Calculated properties

As4CdGa4S (R3m, #160) (wavelength: 10600) was studied in at 10600 nm, r2SCAN carried to HSE06's gap by Miller's rule, where its maximum phase-matched effective nonlinear coefficient at 10600 nm equals 67.37 pm/V, its phase-matched second-harmonic figure of merit d_eff²/n³ at a fundamental wavelength of 10600 nm equals 159.56 pm²/V², its Kurtz–Perry effective NLO coefficient dKP at a fundamental wavelength of 10600 nm equals 55.29 pm/V and its max. d_SHG (all polarizations parallel, λ = 10600 nm) equals 77.52 pm/V.